DFT results

We ran harmonic transition-state theory on rev-vdW-DF2 on the surface reaction H2O(ads) + Cl(ads) → HCl(ads) + OH(ads) on Rh(100) (remark: this method missed its lab check on barriers; only an estimate, as no saddle converged; a reactant or product has no intact minimum) and found that its common logarithm of the rate constant of the forward reaction in s⁻¹ per site, at 200 °C and unit coverages is -4.2, its common logarithm of the rate constant of the forward reaction in s⁻¹ per site, at 300 °C and unit coverages is -1.2 and its common logarithm of the rate constant of the forward reaction in s⁻¹ per site, at 400 °C and unit coverages is 0.9.

We ran harmonic transition-state theory on RPBE//rev-vdW-DF2 on the reaction (CH3)2NNH2* → N(CH3)2* + NH2* on Ir(111) precovered with 7.8 NH per nm² (1.03 nm² cell) (remark: the layer has a lower arrangement that the search missed; may be too fast, as any rise to the separated fragments isn't counted) and found that its log10 of the forward rate constant in s⁻¹ at 200 °C is -7.9, its log10 of the forward rate constant in s⁻¹ at 300 °C is -4.7 and its log10 of the forward rate constant in s⁻¹ at 400 °C is -2.3.